DFT results

## dried a-SiO2 slab with a free OH coverage of 1.4 nm⁻² and strained Si exposed at the surface, N atom (in C9H24N3Zr; bonded to 2 C and Zr; N-C 1.44 to 1.45 Å, N-Zr 2.04 Å) of reacted Zr(NEtMe)4 (split into C9H24N3Zr (on O and Si) and C3H8N (on Si)), surface concentration Γ = 0.69 nm⁻²
r2SCAN+rVV10 results
remark: one small patch, and a learned potential made the glass; the surface is metastable, as it has a lower form; other products may be lower
Δz above the uppermost heavy atom of the adsorbate-free surface: 2.5 Å

## amorphous HfO2 with 6.7 OH per nm², Cl atom (bonded to Zr, and to Hf of the surface; Cl-Zr 2.66 Å, Cl-surface Hf 2.68 Å) of intact adsorbed ZrCl4, coverage 0.84 per nm²
r2SCAN+rVV10 results
remark: one small patch, and a learned potential made the glass; a bond of the surface opens
Δz above the uppermost heavy atom of the adsorbate-free surface: 0.3 Å

## bare NiSi(010), in the setting Pnma, whose b is the shortest axis, N atom (in C6H18N3Si; bonded to 2 C and Si; N-C 1.45 Å, N-Si 1.72 Å) of reacted SiH(NMe2)3 (split into C6H18N3Si (on Si) and H (on Ni)), coverage 0.89 per nm²
r2SCAN+rVV10 results
remark: the thin slab distorts; the surface is metastable, as it has a lower form; other products may be lower
Δz above the uppermost heavy atom of the adsorbate-free surface: 3.5 Å

## Si(100)-(2×1) with two Cl atoms per dimer, one at each end, F atom (bonded to Si of the surface; F-surface Si 1.64 Å) of reacted F2 (split into 2 × F (on Si)), surface concentration Γ = 0.85 nm⁻²
r2SCAN+rVV10 results
remark: other products may be lower
Δz above the uppermost heavy atom of the adsorbate-free surface: -2.1 Å

## OH-terminated amorphous Al2O3 (7.2 OH nm⁻²), Cl atom (bonded to Si; Cl-Si 2.18 Å; one of 2 alike) of intact adsorbed SiCl4, surface concentration Γ = 0.90 nm⁻²
r2SCAN+rVV10 results
remark: one small patch, and a learned potential made the glass; the surface is metastable, as it has a lower form; a bond of the surface opens
Δz above the uppermost heavy atom of the adsorbate-free surface: 2.6 Å